Simulation summary

Task: estimate the r²SCAN result for ordered GaP0.5Sb0.5 in R3m, No. 160.
Answer: lattice constant a 4.101 Å, lattice constant c 40.22 Å, density 4.968 g/cm³ and mean distance to the nearest neighbour 2.453 Å